DFT results

Formula, Space group, System, Functional, Remark, Result
enargite-type Cu3PSe4, -, under biaxial strain of -0.5% in the (100) plane, r²SCAN, -, strain energy Es 0.552 meV per atom; mean in-plane normal stress in the tension-positive convention -0.678 GPa
IrRhAl2, P4/mmm, "+2% biaxial strain in the (001) plane, other dimensions held", LDA, without LO-TO splitting, highest phonon wavenumber at q = 0 (without LO–TO splitting) 413 cm⁻¹